Calculated properties

gaseous Hnacnac⁺, doublet, cation of: N,N'-dimethyl-2,4-pentanediimine (enamine); ωB97X-D3(BJ); Hirshfeld charge of the N atom with no attached H: -0.11 e; Hirshfeld spin population per CH3 group (minimum value): -0.02; highest Hirshfeld spin density on any one CH3 group: 0.06; lowest Hirshfeld spin population on one C atom that bears no H: -0.06; highest Hirshfeld spin population on one C atom that bears no H: 0.03; Hirshfeld ρs(NH group): 0.20